DFT results

When Ti3Ta2NbFe3Ru3 [Cmm2] is calculated with r2SCAN, the ΔE_f is -0.38 eV per atom.
When AlZn₃GaSe₆ [#160] is calculated with BEEF-vdW, the lowest zone-center optical phonon frequency (negative if imaginary) is 27.27 cm-1.